First-principles data

## α-Al2O3 [R-3c], As on O's site, neutral, 1 unpaired electron, 1e20 defects/cm³, averaged over directions
HSE06 (partly with r2SCAN force constants) + T-matrix and Boltzmann transport results
remark: the same calculation in r2SCAN missed its lab check; leaves out scattering by the defect's spin or reorientation
lattice thermal conductivity at 300 K with defect scattering from the mass difference only: 31.4 W/mK
lattice thermal conductivity at 300 K with defect scattering from force-constant changes only: 26.3 W/mK

## molybdenite (molybdenum disulfide) [#194], O-O pair (O_S–O_S), 2H polytype, at the measured lattice, charge 0, D3h symmetry, atom: the other of the defect's two O, with 3 Mo and 1 O as neighbours
DFT (r2SCAN) results
largest wavenumber from the one-atom partial Hessian (rest of the lattice frozen): 574 cm⁻¹
Einstein wavenumber along the intermediate principal axis (all other atoms fixed): 452 cm⁻¹
single-atom vibrational frequency in the softest direction with all other atoms frozen: 451 cm⁻¹

## α-quartz-type SiO2(10-10) with a vicinal silanol density of 7.6 per nm², Al atom (bonded to 3 C, and to O of the surface) of intact adsorbed AlMe3, coverage 0.76 per nm²
HSE06 ΔSCF on r2SCAN+rVV10 geometries results
remark: its lab check passed, but had no case like this; its calibration, in a metal, may not carry over
binding energy Eb of the aluminum 2p3/2 level with respect to the vacuum level of the surface without adsorbates (calibrated to one measured line): 77.93 eV

## zirconium silicate (ZrSiO4) [#141], Ta at an interstitial site (Ta_i), in the growth that favours it most, with chemical potentials relative to the elements of -0.46 eV for Ta
r2SCAN with HSE06 band edges results
remark: a lower state may be missing; an unsure finite-size correction; not checked against measurements
ΔEf(q = +5) with the Fermi energy at the VBM: -10.29 eV
ΔEf(q = +4) with the Fermi energy at the VBM: -7.82 eV
ΔEf(q = +3) with the Fermi energy at the VBM: -4.99 eV
ΔEf(q = -5) with the Fermi energy at the VBM: 38.79 eV
formation energy for EF in the middle of the band gap: 4.68 eV

## reaction Ru(Me-amd)2(CO)2* → Ru(CH3NC(CH3)NCH2)(Me-amd)(CO)2* + H* on Ru(10-15) precovered with 5.9 Al per nm², 1.69 nm² cell, Me-amd: N,N'-dimethylacetamidinate
rev-vdW-DF2 results
length of the breaking C-H bond in the transition state: 1.52 Å
magnitude of the imaginary frequency at the transition state in the rigid-slab approximation: 981 cm⁻¹
Q_ads^TS (Bader, net): -2.04 e
ZPE correction to the forward barrier: -0.19 eV

## amorphous In-Ga-Zn oxide (In:Ga:Zn = 2:1:1), O atom (bonded to 3 In and 1 Ga; 2.77 Å from the defect) at an O vacancy (charge 0; the missing O was bonded to 3 In and 1 Zn; nearest metals In at 1.8 Å, Zn at 2.1 Å, In at 2.3 Å, In at 2.3 Å and Ga at 3.3 Å)
LAK on r2SCAN geometries results
remark: such values missed their lab check; a learned potential made the glass
¹⁷O NMR quadrupolar coupling parameter C_Q: -2.90 MHz

## reaction HI* → H* + I* on Rh(111) precovered with 1.9 (EtCp) per nm², 1.57 nm² cell
rev-vdW-DF2 results
remark: not checked against measurements
surface reaction energy ΔE, each adsorbate in its own cell: -2.10 eV

## H2* → 2 H* on aluminum-terminated RuAl(100) precovered with 5.6 iodine atoms per square nanometre, 1.07 nm² cell
r2SCAN+rVV10//rev-vdW-DF2 results
remark: the same calculation in rev-vdW-DF2 missed its lab check on clean surfaces' barriers
Ea,rev (from separately adsorbed products): 1.50 eV
apparent activation energy relative to the gas-phase reactant: 0.83 eV
TS energy shift, covered minus clean surface, gas-referenced: 0.03 eV

## hafnium oxide (HfO2) [#29], Zr-H pair (Zr_Hf–H_i), charge +1, C1 symmetry, local vibrational mode: the 2nd highest of 3, a bend or wag of H across its bond to O
HSE06 at r2SCAN's lattice results
harmonic wavenumber ν̃: 979 cm⁻¹

## F-decorated O vacancy near the interface of amorphous La2O3 on amorphous SiO2, 3.1 Å into the amorphous La2O3 from interface 1
hybrid DFT (HSE06) results
remark: one site in one model; a lower structure may be missing; not checked against measurements
detachment energy of fluorine as a free atom when the Fermi level lies at the valence band edge of amorphous La2O3: 3.17 eV
binding energy with respect to atomic F (positive = exothermic binding) at EF = EV + Eg/2 of amorphous La2O3: 5.53 eV

## bare (10-10) surface of AlN, ordered monolayer of the carboxylic acid C9H18O2 (R-COOH → RCOO* + H*, R = octyl, H* on a surface anion)
BEEF-vdW on rev-vdW-DF2 geometries results
remark: this kind of calculation missed its lab check
grafting density giving the lowest per-molecule energy (of 2.59, 3.24 and 4.32): 3.24 molecules/nm²

## amorphous Ga-Zn-O with Ga:Zn = 2:1, Zn atom (with a share of the trapped electrons; neighbours O at 2.10, 2.12 and 2.14 Å; nearest metal Ga at 2.43 Å; 4.0 Å from the defect) at interstitial H (charge -1; as a hydroxyl; nearest metals Ga at 2.4 Å, Zn at 2.7 Å, Ga at 2.8 Å, Ga at 3.0 Å and Ga at 3.0 Å)
r2SCAN ΔSCF results
remark: not checked against measurements; a learned potential made the glass; metals trap two of the electrons; without the cell's charged background, about 0.2 eV higher per unit of positive charge
Zn 2p core-level binding energy shift relative to the Zn average in the defect-free film: 0.15 eV

## surface reaction HCHO* → HCO* + H* over Ir(111) in the presence of 3.1 adsorbed acac groups per nm², 1.61 nm² cell, acac: acetylacetonate
rev-vdW-DF2 results
remark: the layer has a lower arrangement that the search missed; the layer rearranges into a higher form than its reference, and a lower one may exist; the search may have missed a lower arrangement of the layer; the saddle is mainly another motion than the bond's breaking
length of the breaking C-H bond in the transition state: 1.17 Å
magnitude of the imaginary frequency at the transition state in the rigid-slab approximation: 102 cm⁻¹
Q_ads^TS (Bader, net): -0.53 e
ZPE correction to the forward barrier: -0.07 eV

## a Ga vacancy near the interface of SiO2 on GaN(1-100), 6.2 Å into the GaN from interface 2, at a site bonded to 4 N
DFT (r2SCAN) results
remark: one site in one model; the same calculation in HSE06 missed its lab check
effective correlation energy U for defect charge q = -1: 0.49 eV
effective correlation energy U for defect charge q = -2: 0.47 eV

## 4H-silicon carbide, N-N pair (N_C–N_i), 4H polytype, charge +1, Cs symmetry
RPBE at r2SCAN's lattice results
d(N–C) at the defect: 1.388 Å
d_avg(N–Si) for the defect N nearest to Si (2 Si neighbors): 1.853 Å

## SiF4 adsorbed on Si/Ti-terminated C54-TiSi2(131) (axes a < b < c)
rev-vdW-DF2 results
remark: this method missed its lab check on binding energies
free energy of adsorption with harmonic vibrational contributions at 200 °C and 10 Pa: 0.60 eV
free energy of adsorption with harmonic vibrational contributions at 300 °C and 10 Pa: 0.82 eV
free energy of adsorption with harmonic vibrational contributions at 400 °C and 10 Pa: 1.04 eV

## orthorhombic tantalum(V) nitride, substitutional Mn impurity at the Ta site (Mn_Ta), on the 8f site with 6 N neighbours at a mean 2.09 Å
DD-RSH-CAM results
remark: a lower state may be missing; this method missed its lab check on levels
PL band width W(300 K) for electron capture by the -1 state: 0.56 eV

## reaction Co(iPr-dad)2* → Co(iPr-dad)* + iPr-dad* on Si-terminated CoSi2(111) precovered with 5.4 Cl per nm², 1.49 nm² cell, iPr-dad: 1,4-diisopropyl-1,4-diazabutadiene
harmonic transition-state theory on RPBE//rev-vdW-DF2 results
remark: DFT didn't follow the whole path; may be too fast, as any rise to the separated fragments isn't counted; the reactant is unbound in this method, so this means little
log10 of the forward rate constant in s⁻¹ at 200 °C: -6.1
log10 of the forward rate constant in s⁻¹ at 300 °C: -2.7
log10 of the forward rate constant in s⁻¹ at 400 °C: -0.2

## beta-Ga2O3 [C2/m], Tc on Ga's site, charge +2, spin 1, on the Ga site with 6 O at a mean 2.00 Å, about C1 symmetry, nucleus: Ga with 4 O at 1.82 to 1.87 Å, 3.39 Å from the atom with the most spin
hybrid DFT (HSE06) results
remark: the isotropic part lacks core polarization
smallest-magnitude principal value of the ⁶⁹Ga hyperfine tensor: 18.1 MHz
intermediate-magnitude principal value of the ⁶⁹Ga hyperfine tensor: 18.4 MHz
largest-magnitude principal value of the ⁶⁹Ga hyperfine tensor: 24.2 MHz

## the gas-phase protolysis Co(acac)2 + H2O2 → Co(acac)(OOH) + Hacac, Hacac: acetylacetone (enol), acac: acetylacetonate
collision-limit rate theory on r2SCAN-D4//ωB97X-D3(BJ) results
remark: the same calculation in ωB97M-V missed its lab check on rates; no saddle was found, and the real rate may be far lower
log10 of an upper limit on the rate constant (cm³ molecule⁻¹ s⁻¹) at 100 °C in the high-pressure limit: -19.7
log10 of an upper limit on the rate constant (cm³ molecule⁻¹ s⁻¹) at 200 °C in the high-pressure limit: -17.1
log10 of an upper limit on the rate constant (cm³ molecule⁻¹ s⁻¹) at 300 °C in the high-pressure limit: -15.3
log10 of an upper limit on the rate constant (cm³ molecule⁻¹ s⁻¹) at 400 °C in the high-pressure limit: -14.1

## IGZO (InGaZnO4) [#10], W-Zn pair (W_In–Zn_Ga), Ga and Zn ordered in rows, charge 0, spin 1, on the In site with 6 O at a mean 2.19 Å, about Cs symmetry, nucleus: W with 6 O at 2.02 to 2.14 Å, part of the defect and with the most spin
DD-PBE0 on HSE06 geometries results
remark: sensitive to the k-mesh
spin-up minus spin-down electron count in the atom's Voronoi cell: 1.525 electrons

## amorphous Si3N4 with 4.3 NH2 and 4.3 NH per nm², etch step (*N)3Si(NH2) + HCl(g) → (*N)3SiCl + NH3(g) (HCl replacing NH2), at the Si that starts bonded to N at 1.72, N at 1.75, N at 1.77 and N at 1.77 Å, whose 1.72 Å bond breaks, 1.16 nm² cell
rev-vdW-DF2//r2SCAN+rVV10 results
remark: not checked against measurements; its edge-sharing tetrahedra may be unusually reactive; one patch of a glass that a learned potential made; one site of one small amorphous model; the surface is metastable, as it has a lower form
E_rxn (non-interacting products minus non-interacting reactants): -0.59 eV
adsorbed product complex energy with respect to the isolated reactants: -0.98 eV
desorption energy E_des of the volatile product: 0.39 eV

## CH2CCHNCH2 adsorbed on Al/Cu-terminated θ-CuAl2(101)
detailed balance with unit sticking on RPBE//rev-vdW-DF2 results
remark: the same calculation in rev-vdW-DF2 missed its lab check on binding energies
log10(k_des/s⁻¹) at 200 °C: 4.8
log10(k_des/s⁻¹) at 300 °C: 7.4
log10(k_des/s⁻¹) at 400 °C: 9.2

## Sn-substituted BAs (F-43m, B-site dopant fraction 3.12%, dopant concentration 1.1×10²¹ cm⁻³), periodic array of neutral dopants, at the undoped r2SCAN lattice, no spin-orbit coupling
HSE06 on r2SCAN geometries results
remark: not checked against measurements
Fermi velocity relative to that of the undoped band, corrected for supercell zone folding: 0.97
band-unfolding weight on the Fermi surface: 83 %
fraction of the band's weight on tin at the Fermi surface: 7.8 %
projected weight of the undoped band on the atom to be replaced, at the Fermi surface: 1.4 %

## tantalum nitride (TaN) [#187], substitutional Zn impurity at the N site (Zn_N)
DFT (r2SCAN) results
Zn Bader charge: -0.82 e
atomic magnetic moment of zinc: 0.2 Bohr magnetons
V_rel: 12.3 Å3
shortest zinc-tantalum distance: 2.34 Å
shortest zinc-nitrogen distance: 2.94 Å

## gaseous isocyanic acid (HNCO), O atom (bonded to C), isolated molecule
all-electron r2SCAN ΔSCF on r2SCAN+rVV10 geometries results
O 1s binding energy shift relative to O bonded to 2 H in gas-phase H2O: 0.40 eV

## reaction Hf(CH3O)(MeCp)2(CH3)(NH2)* + H* → Hf(CH3O)(MeCp)2(NH2)* + CH4* on Hf/N-terminated HfN(100)
harmonic transition-state theory on r2SCAN+rVV10//rev-vdW-DF2 results
remark: the same calculation in rev-vdW-DF2 missed its lab check on barriers; a lower path, on which other bonds change too, may exist; further bonds break past the saddle
log10 of the site-normalized forward rate constant in s⁻¹ at unit coverages, 200 °C: -10.8
log10 of the site-normalized forward rate constant in s⁻¹ at unit coverages, 300 °C: -6.6
log10 of the site-normalized forward rate constant in s⁻¹ at unit coverages, 400 °C: -3.7
log10 of the reverse rate constant in s⁻¹ at 300 °C, per site at unit coverages: -13.0

## bare RuO2(110), ordered monolayer of the thiol C6H6S (R-SH → RS* + H*, R = phenyl, H* on a surface anion), 2.55 molecules per nm², 1 per cell
r2SCAN+rVV10 on rev-vdW-DF2 geometries results
remark: this kind of calculation missed its lab check; r2SCAN+rVV10's magnetism here may be an artefact; such changes were mostly too negative; without spin, though the layer may be magnetic
work-function modification Δϕ due to the coating: -1.14 eV

## bixbyite yttrium oxide, N-Si pair (N_O–Si_Y), charge +4, C1 symmetry, local vibrational mode: the highest of 6
DFT (r2SCAN) results
remark: its lab check passed, but had no case like this
harmonic vibrational frequency shift on substituting ³⁰Si for the defect's ²⁸Si: -3.0 cm⁻¹
harmonic ¹⁴N → ¹⁵N isotope shift for the defect N atom: -20.6 cm⁻¹

## β-ZrF4(100) with one additional formula unit of ZrF4, reaction ZrI4* → ZrI4(g) at the added Zr atom (originally bonded to 6 F), 1.54 nm² cell
r2SCAN+rVV10 results
remark: not checked against measurements
E_des(etch product): 1.14 eV

## amorphous In-Zn-O with In:Zn = 1:1, O atom (bonded to 2 In and 2 Zn; 3.93 Å from the defect) at interstitial H (charge +1; as a hydroxyl; nearest metals Zn at 2.2 Å, In at 2.6 Å, In at 2.7 Å, In at 2.7 Å and In at 2.9 Å)
LAK on r2SCAN geometries results
remark: such values missed their lab check; a learned potential made the glass
¹⁷O NMR quadrupolar coupling parameter C_Q: 1.91 MHz

## amorphous In-Zn-O with In:Zn = 1:2, In atom (bonded to 5 O; 3.96 Å from the defect) at an O vacancy with one H 4.2 Å away (charge -1; as H on metal; the missing O was bonded to 2 In and 2 Zn; the metals nearest to the vacant site are In at 1.6 Å, Zn at 2.0 Å, Zn at 2.5 Å, In at 3.1 Å and Zn at 3.3 Å)
DFT (r2SCAN) results
remark: such values missed their lab check, which had only other elements; a learned potential made the glass; it may ionize in a larger cell; metals trap two of the electrons, and in HSE06 such forms are almost never as stable as charge +1
quadrupole coupling constant C_Q of ¹¹⁵In: -231 MHz
EFG tensor asymmetry: 0.82